Simulation summary

MnCs<sub>3</sub>F<sub>5</sub> (space group I4/mcm, tetragonal) was studied in r2SCAN+U, where its E<sub>form</sub> equals -2.91 eV atom⁻¹.
ordered LaIn<sub>0.5</sub>Ga<sub>0.5</sub> (space group P4/mmm, tetragonal) was studied in r2SCAN meta-GGA, where its bulk modulus B equals 53 GPa.